Calculations on 2H-MoSe2 (P63/mmc) with I on 6.25% of the Se sites (2.0×10²¹ cm⁻³) (bulk layered crystal, periodic array of neutral dopants, at the undoped r2SCAN+rVV10 lattice, no spin-orbit coupling) with TASK on r²SCAN+rVV10 geometries (remark: not checked against measurements) yield a host-core-aligned shift of the valence band maximum (VBM) with doping of -0.018 eV, a retained spectral weight at the valence band maximum (VBM) of 95 %, an I contribution to the valence band maximum of 0.3 %, a valence band edge spin splitting (minority minus majority) of 0.048 eV, a conduction-band shift ΔE_c relative to the undoped crystal, aligned at the host cores of -0.210 eV and an unfolded spectral weight of the conduction band minimum of 78 %.